{"formula": "lacunar spinel Ta4GaSe8", "xc": "DFT (r2SCAN)", "near-Fermi-level density of states (DOS, window half-width ≈ 0.4 eV) [states/eV per atom]": 0.380}
{"formula": "Zr2HfCN2", "sg": "Imm2", "case": "Cl incorporated on the N sublattice (site 1 of 2), 10% Cl", "xc": "DFT (PBE)", "near-Fermi-level density of states (DOS, window half-width ≈ 0.4 eV) [states/eV per atom]": 0.286}
{"formula": "TiSnS2Te2", "sg": "P3m1", "case": "neutral Te vacancy (next to 3 Ti), 24-atom cell", "xc": "PBE+D3(BJ)", "near-Fermi-level density of states (DOS, window half-width ≈ 0.4 eV) [states/eV per atom]": 0.710}
{"formula": "Pt2S2SeTe", "sg": "P3m1", "case": "neutral Pt interstitial, 24-atom cell", "xc": "rev-vdW-DF2", "near-Fermi-level density of states (DOS, window half-width ≈ 0.4 eV) [states/eV per atom]": 0.333}
{"formula": "Cu2SrO3", "sg": "Cmmm", "case": "neutral Sr vacancy, 36-atom cell", "xc": "WC", "near-Fermi-level density of states (DOS, window half-width ≈ 0.4 eV) [states/eV per atom]": 0.347}
{"formula": "GeSi8C3", "sg": "P3m1", "xc": "GFN1-xTB (tight binding)", "near-Fermi-level density of states (DOS, window half-width ≈ 0.4 eV) [states/eV per atom]": 0.139}
{"formula": "MoTiS2Se2", "sg": "P-6m2", "case": "Sc incorporated on the Ti sublattice, 1 in 4", "xc": "DFT (LDA)", "near-Fermi-level density of states (DOS, window half-width ≈ 0.4 eV) [states/eV per atom]": 0.235}
{"formula": "indium(II) telluride (InTe)", "sg": "Fm-3m", "xc": "DFT (PBEsol)", "near-Fermi-level density of states (DOS, window half-width ≈ 0.4 eV) [states/eV per atom]": 0.425}
{"formula": "Si7C", "sg": "P-43m", "xc": "DFT (PBEsol)", "near-Fermi-level density of states (DOS, window half-width ≈ 0.4 eV) [states/eV per atom]": 0.097, "ΔH_mix from the Fd-3m end members C and Si [meV per atom]": 168.5}
{"formula": "NiMoSi", "sg": "F-43m", "case": "Co incorporated on the Ni sublattice, 25% Co", "xc": "revPBE", "near-Fermi-level density of states (DOS, window half-width ≈ 0.4 eV) [states/eV per atom]": 1.125, "degree of spin polarisation around E_F [%]": 23.47, "total spin moment per cell [Bohr magnetons]": 4.569, "maximum spin magnetic moment on a single atom [Bohr magnetons]": 0.736}
{"formula": "PtSnS2Te2", "sg": "P3m1", "xc": "DFT (LDA)", "near-Fermi-level density of states (DOS, window half-width ≈ 0.4 eV) [states/eV per atom]": 0.390}
{"formula": "Zr6CN5", "sg": "P-3m1", "case": "neutral Zr vacancy (site 3 of 3), 36-atom cell", "xc": "DFT (LDA)", "near-Fermi-level density of states (DOS, window half-width ≈ 0.4 eV) [states/eV per atom]": 0.274}